DFT results

| Formula | Space group | Theory | Result |
|---|---|---|---|
| tetragonal Fe3Co5 | P4/mmm, #123 | DFT-r2SCAN | mean Bader basin volume (Fe) 10.8 Å³; mean Bader basin volume (Co) 11.6 Å³ |
| Ag6In5Ga | Immm | DFT-r2SCAN | electrons per atom (filled shells, Ga 4s) 1.4; band centre from the Fermi level (filled shells, Ga 4s) -5.72 eV; electrons per atom (filled shells, Ga 4p) 2.3; band centre from the Fermi level (filled shells, Ga 4p) -3.53 eV |
| Sr3Pd4Ge2 | C2/m | DFT-r2SCAN | elastic constant (C11) 76.3 GPa; elastic constant (C12) 39.6 GPa; elastic constant (C13) 40.4 GPa; elastic constant (C22) 85.6 GPa; elastic constant (C23) 53.9 GPa; elastic constant (C33) 79.8 GPa |
| Ba2ZnSi2S7 | C2/c | r²SCAN+rVV10 | electron mass (at 7° from [10−1]) 0.43 m_e; electron mass (along b) 0.72 m_e; electron mass (at 7° from [101]) 0.83 m_e |